Calculations on Ga4AlSb4As [I-4m2] with HISS+SOC (remark: doubtful) yield a me* of 0.08 mₑ.
Calculations on Na2SnCl4F2 [C2/m, no. 12] with DFT (r2SCAN) yield a me* of 0.65 mₑ.
Calculations on Ba2MgF6 [P-3m1, no. 164] with r2SCAN+D4 yield a me* of 0.85 mₑ.
With DFT (PBEsol), we obtain for La2SSe2 [Immm, no. 71] a me* of 0.65 mₑ.
Calculations on CaMg2Te3 [Immm, no. 71] with MS-B86bl yield a me* of 0.38 mₑ.
Calculations on Bi4As2S3 [P-3m1, no. 164] with rVV10 yield a me* of 0.09 mₑ.
With DFT (PBEsol), we obtain for K2ZnPbO4 [P2/m] a me* of 0.34 mₑ.
With vdW-DF-cx, we obtain for KZn2AlS4 [I-42m, no. 121] a me* of 0.20 mₑ.